Crystal & Theory & N(E) within ~0.2 eV of E_F [states/eV per atom] \\
\hline
B2 MgPd & revPBE & 0.423 \\